| formula | system | theory | remark | solution energy (taking up fluorite CeO2 and giving off rutile TiO2) [eV per Ce] | Δ(E_vac,near − E_vac,far) on doping (faces near to and far from the dopants) [eV] |
|---|---|---|---|---|---|
| a free-standing (101) film of 6 cation layers cut from anatase (I41/amd) TiO2 | 2×1 cell, bare, doped with 1 Ce for Ti per 39 Å² cell, dopants in the outermost cation layer | r2SCAN on r2SCAN+rVV10 geometries | not checked against measurements | 1.062 | -1.47 |